DFT results

* vacant Ge site near the boundary between GeO₂ and a Ge(001) substrate, 7.9 Å into the Ge from interface 1, at a site bonded to 4 Ge: HSE06 (remark: one site in one model; one charge is only metastable; a nearby site is lower; a lower state of another sort isn't counted; not converged with the cell's size; this method missed its lab check) (-3/-4) charge transition level above the Ge VBM 0.94 eV, E_CBM(Ge) − ε(-3/-4) -0.28 eV, thermodynamic charge-state transition energy (-3/-4) measured from the valence band top of amorphous GeO₂ 4.46 eV, (-3/-4) charge transition level below the CBM of amorphous GeO₂ 0.72 eV
* vacant Ge site near the boundary between HfO₂ and a Ge(001) substrate, 3.2 Å into the Ge from interface 1, the upper (001) face of Ge against HfO2, at a site bonded to 4 Ge: HSE06 (remark: one site in one model; a metastable level; includes a wider rearrangement of the stack; not converged with the cell's size; this method missed its lab check) (0/-1) charge transition level above the Ge VBM 0.38 eV, E_CBM(Ge) − ε(0/-1) 0.28 eV, thermodynamic charge-state transition energy (0/-1) measured from the valence band top of amorphous HfO₂ 2.23 eV, (0/-1) charge transition level below the CBM of amorphous HfO₂ 3.32 eV